First-principles data

* Ge dangling bond backed by two O and one Ge near the GeO₂/Ge(001) interface (model 2), 1.1 Å into the amorphous GeO2 from interface 1, total charge 0, reaction: Ge-H + H′2 → Ge-H′ + HH′: RPBE (remark: one path at one site in one model; not checked against measurements) energy of the initial state relative to the neutral passivated site alone and H2 in the gas 0.38 eV, energy of the transition state relative to the neutral passivated site alone and H2 in the gas 3.08 eV, energy of the final state relative to the neutral passivated site alone and H2 in the gas 0.95 eV
* SnH(CH₃)₃ + BH₃ → SnH₂(CH₃)₂ + BH₂CH₃ (gas-phase ligand exchange): ωB97X-D3(BJ) activation entropy at 298 K and 1 bar (from separated reactants, singlet path) -144.5 J/(mol K), zero-point contribution to the activation enthalpy (from separated reactants, singlet path) 13.3 kJ/mol
* dissociation of adsorbed cyclo[CH(SiI₃)CHCHCHCH] into adsorbed Cp and SiI₃ on the Si-terminated C49-TiSi₂(021) surface (lattice parameters a < c < b): harmonic transition-state theory on r2SCAN+rVV10//rev-vdW-DF2 (remark: the same calculation in rev-vdW-DF2 missed its lab check on barriers; the surface itself rearranges; an adsorbate has partly split) log10 of the backward rate constant in s⁻¹ (300 °C, per site at unit coverages) -2.6
* m-HfO₂(1̄11) surface without adsorbates, band of the symmetric N-C stretch of CH3 bonded to N (the lower in wavenumber of 2 such; one mode per cell) at the reacting site after the step SiMe2(NMe2)2 → SiMe2(NMe2)* + NMe2*, cell area 1.3 nm²: rev-vdW-DF2 (remark: not checked against measurements; the product may have lower forms) infrared intensity (per cell, field normal to the surface) 81 km/mol
* clean Mo(110) surface, N atom (in C2H6N; bonded to 2 C, and to 2 Mo of the surface; one of 2 alike) of the adsorbed product of the step Ti(NMe2)3* → Ti(NMe2)2* + NMe2* (earlier: Ti(NMe2)4 dissociates at its bond to NMe2), surface coverage 0.89 nm⁻²: PBEsol ΔSCF on r2SCAN+rVV10 geometries (remark: not checked against measurements; the product may have lower forms) core-level N 1s binding-energy shift (relative to N bonded to 2 C and Ti in gaseous Ti(NMe2)4, after adding the adsorbate-free surface's work function) 0.38 eV
* α-quartz SiO2 (space group P3221), F on O's site next to Zr on Si's site, charge 0, spin 1/2, about C1 symmetry: PBEsol on HSE06 geometries (remark: this charge is never the stable one) net spin on all the F atoms 0.11 electrons, net spin on all the O atoms 0.25 electrons, net spin on all the Si atoms 0.19 electrons, net spin on all the Zr atoms 0.45 electrons
* gaseous Cr(CO)4(NCMe)⁻, doublet, rearranged, anion of: (acetonitrile)tetracarbonylchromium: ωB97X-D3(BJ) Hirshfeld charge on the Cr atom 0.20 e, Hirshfeld spin population on the Cr atom 0.68
* wurtzite-type ZnS, stress-free, uniform polarization reversal through the layered hexagonal structure: HSE06 on r2SCAN+rVV10 geometries (remark: not checked against measurements) switching barrier 335.1 meV per formula unit